First-principles data

A Ga atom (bonded to 5 O; 3.67 Å from the defect) at an O vacancy holding one H (charge -1; as H on metal; the missing O was bonded to 3 In and 1 Zn; nearest metals In at 2.1 Å, Zn at 2.3 Å, In at 2.5 Å, In at 2.8 Å and Ga at 3.0 Å) in amorphous InGaZnO4 was studied in HSE06 on r²SCAN geometries (remark: such values missed their lab check; a learned potential made the glass; it may ionize in a larger cell; metals trap two of the electrons, and in HSE06 such forms are almost never as stable as charge +1; includes a lasting rearrangement of the glass), where its quadrupole coupling C_Q of ⁷¹Ga equals -25.6 MHz. Within scalar-relativistic ωB97M-V, the isolated neutral Mg–Sn diatomic system (b = 0 trajectory on the lowest electronic state found, as a function of relative translational energy) (remark: not checked against measurements) is found to have a distance of closest approach (at 1 eV) of 2.132 Å, a distance of closest approach (at 3 eV) of 1.937 Å, a distance of closest approach (at 10 eV) of 1.628 Å, a distance of closest approach (at 30 eV) of 1.312 Å, a distance of closest approach (at 100 eV) of 1.012 Å and a distance of closest approach (at 300 eV) of 0.771 Å. Ruddlesden-Popper Sr2HfO4 (stress-free, space group P42/ncm, the ideal Ruddlesden-Popper cell's axes a ≤ b) was studied in DFT-PBEsol, where its lattice constant a equals 4.111 Å, its lattice constant b equals 4.111 Å, its lattice constant c equals 12.450 Å and its volume per formula unit equals 105.20 Å³. Within HSE06 on r²SCAN+rVV10 geometries, a 3-layer stack of GaS in AbbA BccB AbbA stacking (stacking sequence read from the bottom up, capital letters denote anions) (remark: not checked against measurements) is found to have a share of the conduction band minimum on layer 2 from the bottom of 64 % and a share of the conduction band minimum on layer 3 from the bottom of 18 %. Within RPBE-D3//r²SCAN+rVV10, SiH2 adsorbed at the bare (-111) face of monoclinic HfO2 (molecularly adsorbed at 0.76 per nm²) (remark: not checked against measurements; a bond of the surface opens) is found to have an adsorption energy (negative if bound) of -1.52 eV. Within scalar-relativistic CCSD(T), an isolated pair of neutral Ne and Al atoms (lowest electronic state found, relative to the separate atoms) (remark: not checked against measurements) is found to have an interaction energy (0.1 Å apart) of 9784.5 eV, an interaction energy (0.15 Å apart) of 5088.0 eV, an interaction energy (0.2 Å apart) of 3062.6 eV, an interaction energy (0.25 Å apart) of 1959.9 eV, an interaction energy (0.3 Å apart) of 1300.1 eV and an interaction energy (0.35 Å apart) of 892.6 eV. Within DFT-PBEsol, Si-doped layered hexagonal AlN with charge-compensating cation vacancies (Si on 12.5%, vacancies on 4.17% of cation sites), layers held flat (zero external stress, random alloy modelled by one Al40Si6N48 SQS) (remark: not checked against measurements) is found to have an energy relative to the wurtzite phase of 184.5 meV per formula unit. an Au adatom on Ru(0001) was studied in RPBE (remark: the same calculation in r2SCAN+rVV10 missed its lab check on metal adatoms), where its adsorption energy from the free atom (negative if bound) equals -2.755 eV. Within ωB97M-V//ωB97X-D3(BJ), the gas-phase EI fragmentation TaO(NH2)2 + e⁻ → [Ta(NH2)2]⁺ + O + 2e⁻ (remark: not checked against measurements; a ground state's spin is unsure) is found to have a thermochemical threshold energy at 0 K of 14.59 eV. Within HSE06 + Boltzmann transport with a constant mean free path, Nb5Ga4 (space group P63/mcm) (r2SCAN structure) (remark: not checked against measurements) is found to have a transverse orbital magnetoresistance Δρ/ρ (averaged over three axes, with field times mean free path at 100 T nm) of 4.4 %, a transverse orbital magnetoresistance Δρ/ρ (averaged over three axes, with field times mean free path at 1000 T nm) of 70 %, a longitudinal orbital magnetoresistance Δρ/ρ (averaged over three axes, with field times mean free path at 100 T nm) of 2.1 % and a longitudinal orbital magnetoresistance Δρ/ρ (averaged over three axes, with field times mean free path at 1000 T nm) of 26 %. Within DFT-HSE06, C in an interstitial position in β-Ga2O3 (space group C2/m) is found to have a distance from the C atom to its nearest neighbour, O (charge +4) of 1.24 Å, a distance from the C atom to its nearest neighbour, O (charge +2) of 1.25 Å and a distance from the C atom to its nearest neighbour, O (charge 0) of 1.25 Å. Within B2GP-PLYP-D3(BJ)//ωB97X-D3(BJ), the gas-phase dissociation TaFCl3 → TaCl3 + F (remark: not checked against measurements; a ground state's spin is unsure) is found to have a bond dissociation energy at 0 K of 5.86 eV. Within scalar-relativistic ωB97M-V, the isolated neutral S–Pd diatomic system (b = 0 trajectory on the lowest electronic state found, as a function of relative translational energy) (remark: not checked against measurements) is found to have a distance of closest approach (at 1 eV) of 1.676 Å, a distance of closest approach (at 3 eV) of 1.601 Å, a distance of closest approach (at 10 eV) of 1.447 Å, a distance of closest approach (at 30 eV) of 1.247 Å, a distance of closest approach (at 100 eV) of 1.004 Å and a distance of closest approach (at 300 eV) of 0.790 Å. Within r²SCAN+rVV10//rev-vdW-DF2, the reaction Mo(EtCp)2* + H* → Mo(EtCp)* + EtCpH* on Mo(110) (EtCpH: 1-ethylcyclopentadiene) (remark: this method puts whole depositions too far uphill) is found to have a reaction energy (each species adsorbed separately) of 0.75 eV. The reaction HfCp2Me2 → Hf(C5H5)2Me* + Me* (HfCp2Me2 = bis(cyclopentadienyl)dimethylhafnium) at a full inhibitor layer of acetic acid (bound by AcOH → C2H3O2* + ½ H2; 7.4 per nm²) on bare W(110) (1.48 nm² cell) was studied in r²SCAN+rVV10 (remark: not checked against measurements; from a constrained structure, not a true saddle), where its transition-state energy (relative to the separated reactants) equals 6.95 eV, its activation barrier (from the adsorbed state) equals 7.45 eV and its shift of the transition-state energy by the inhibitor (inhibited less uninhibited surface, each at its best site) equals 9.35 eV. The band of the C-C stretch of CH3 bonded to C (mixed with the rock of CH3 bonded to C; skeletal bend at S bonded to C and three Co; one mode per cell) at the reacting site after the step EtSH → SEt* + H* (EtSH dissociates at a bond to H) on clean Co(0001) (0.8 nm² surface cell) was studied in DFT-PBEsol (remark: not checked against measurements; the product may have lower forms), where its infrared intensity (per cell, field normal to the surface) equals 0.3 km/mol. Within scalar-relativistic r²SCAN, the isolated neutral F–Ta diatomic system (for the lowest state found, signed by the polarity of the tantalum end) is found to have a dipole moment (0.5 Å apart) of 1.37 D, a dipole moment (0.6 Å apart) of 0.86 D, a dipole moment (0.7 Å apart) of -0.16 D, a dipole moment (0.8 Å apart) of -4.17 D, a dipole moment (0.9 Å apart) of -4.62 D and a dipole moment (1 Å apart) of -3.74 D. Within ωB97X-D3(BJ), gaseous GaMe2(OH) (name: hydroxodimethylgallium) is found to have a Hirshfeld charge on the Ga atom of 0.56 e, a least positive Hirshfeld charge on one methyl ligand of -0.16 e, a most positive Hirshfeld charge on one methyl ligand of -0.14 e and a Hirshfeld charge on the hydroxo ligand of -0.27 e. An F atom (bonded to Mo; F-Mo 1.87 Å) of intact adsorbed MoF6 on clean NiAl(110) (surface concentration Γ = 1.08 nm⁻²) was studied in PBEsol ΔSCF on r²SCAN+rVV10 geometries (remark: its lab check passed, but had no case like this; partly dissociated, with a bond stretched by over 18%), where its core-level F 1s binding energy (from the Fermi level, calibrated to one measured line) equals 683.37 eV. Within DLPNO-CCSD(T)/CBS//B3LYP-D4 plus ωB97M-V/SMD solvation, the aqueous cleavage of the Si-N bond of SiH(NH2)2-NHSiH3 (a cluster model of hydrogen-rich nitride or polysilazane) by HF (3 further explicit waters, etchant at 1 mol/L, associative path) (remark: this method missed its lab check; the change with temperature is unreliable; probably overstates the barrier, as another protonated group would leave first; ωB97M-V's Si-N barriers are far below those from measured etch rates) is found to have a log10 of the Eyring rate per bond in s⁻¹ (80 °C, 1 mol/L of etchant) of 2.9. Within RPBE//r²SCAN+rVV10, the reaction Si3H8(g) → SiH(SiH3)2* + H* (dissociative adsorption) at two neighbouring rebonded atoms at a step's foot (bare Si and bare Si) on clean Si(001)-2×1 with rebonded SB steps (4.73 nm² cell) (remark: not checked against measurements; a structure isn't fully relaxed; its electronic state is in doubt; other bonds change too; the steps were kept buckled, though a level form with spins is lower in some methods) is found to have a reaction energy (from the separated reactants to the product) of -1.74 eV. Within RPBE//rev-vdW-DF2, the reaction CHC* → CH* + C* on Ni/Si-terminated NiSi(010) (axes b < a < c) (remark: the saddle has no imaginary mode on a rigid slab; the barrier may be too low, as DFT didn't follow the whole path) is found to have an activation barrier from the adsorbed reactant of 0.88 eV. The removal of one surface atom as AlH3(g) on aluminum (110) surface, bare before adsorption, with 13.3 × 10¹⁴ H atoms/cm² adsorbed (0.90 nm² supercell) was studied in rev-vdW-DF2//r²SCAN+rVV10 (remark: not checked against measurements; a rebuilt layer, which a real surface needn't reach; an upper bound), where its removal energy (at the easiest site found, with any ligands taken from the surface) equals 1.61 eV. Within DFT-PBEsol, B33 TiNi (structure optimized with r2SCAN, axes chosen so that b > c > a) is found to have a product ρλ of resistivity and mean free path (constant mean free path, along a) of 18.6 ×10⁻¹⁶ Ω m², a product ρλ of resistivity and mean free path (constant mean free path, along b) of 24.8 ×10⁻¹⁶ Ω m², a product ρλ of resistivity and mean free path (constant mean free path, along c) of 18.7 ×10⁻¹⁶ Ω m² and a product ρλ of resistivity and mean free path (constant mean free path, from the conductivity's mean over directions) of 20.3 ×10⁻¹⁶ Ω m². Within HSE06-D3(BJ)//r²SCAN+rVV10, the reaction C4H11OSi* + H* → C4H12OSi at a full inhibitor layer of butylsilane (bound by SiH3(nBu) + H* → SiC4H11* + H2; 2.7 per nm²) on amorphous Al2O3 surface with an OH density of 7.2 nm⁻² (surface cell area 1.11 nm²) (remark: r2SCAN+rVV10 missed its lab check on layers' densities and losses; one patch of a glass that a learned potential made; the reference surface relaxed to a lower form; the slab has a lower form) is found to have an activation barrier of 0.49 eV, a reaction energy (to the adsorbed products) of 0.38 eV, a reaction energy (to the separated products) of 1.87 eV and a desorption energy of the gaseous product of 1.48 eV. Within PBE0-D3(BJ)//ωB97X-D3(BJ), the dissociative attachment of a free electron to CClBrI2 (gas phase, products CClBrI⁻ and I) (remark: not checked against measurements) is found to have a thermochemical threshold energy at 0 K of -0.60 eV. SiH3Cl adsorbed on methylated amorphous SiO2 with 2.8 × 10¹⁴ Si-CH3/cm² and 1.4 × 10¹⁴ OH/cm² (SiOCH model) (1.45 nm² slab cell, gas phase at 10 Pa) was studied in transition-state theory on rev-vdW-DF2//r²SCAN+rVV10 (remark: not checked against measurements; one patch of a glass that a learned potential made; the slab may have a lower form), where its log10 of the equilibrium fractional coverage by the intact molecule, ignoring reactions (250 °C) equals -7.8. the gas-phase dissociative electron attachment e⁻ + SiCl4(PMe3) → SiCl4⁻ + PMe3 was studied in ωB97M-V//ωB97X-D3(BJ) (remark: not checked against measurements), where its thermochemical threshold energy at 0 K equals -0.52 eV. the first transition state in the aqueous oxidation of the Si-Si bond of SiH3-SiH3 (a cluster model of silicon) by H2O2 with F⁻ (3 further explicit waters, etchant at 1 mol/L, its parts already together, multistep oxidation; at this point: Si-O forms and 2 H transfers) was studied in B3LYP-D4/C-PCM, where its Si-Si distance (bond to the leaving group) equals 2.344 Å, its magnitude of the imaginary frequency equals 173 cm-1, its Si-O distance (forming bond) equals 2.204 Å and its angle between the forming bond and the bond to the leaving group equals 88 degrees. Within B3LYP-D4/C-PCM, the transition state in the aqueous oxidation of the Si-B bond of SiH2(OH)-BH3⁻ (a cluster model of boron-doped silicon) by H2O2 (3 further explicit waters, etchant at 1 mol/L, one-step oxidation; at this point: Si-O forms, B-O forms, Si-B breaks, O-O breaks and H transfer) is found to have a Si-B distance (bond to the leaving group) of 2.094 Å, a magnitude of the imaginary frequency of 606 cm-1, a Si-O distance (forming bond) of 2.187 Å and an angle between the forming bond and the bond to the leaving group of 71 degrees. a Pca2_1 Hf0.5Zr0.5O2 (100) slab in vacuum (6 cation layers) (polarized along c, alternating planes of hafnium and zirconium, 1 oxygen per 26 Å² of each face exchanged for 2 chlorine apiece) was studied in r²SCAN+rVV10 (remark: not checked against measurements; the k-mesh can miss a band edge), where its electron affinity (from the bulk band edge, polarization's positive face) equals 4.52 eV and its electron affinity (from the bulk band edge, polarization's negative face) equals 4.84 eV. Within ωB97M-V//ωB97X-D3(BJ), gaseous Cu(NH3) (name: amminecopper) (remark: not checked against measurements) is found to have a vertical ionization energy of 5.76 eV, an adiabatic ionization energy of 5.68 eV and a vertical electron affinity of 0.18 eV.